According to DFT-r2SCAN, the (116) ThCu$_2$Si$_2$ surface (I4/mmm, #139) has a surface energy of 1.53 J/m².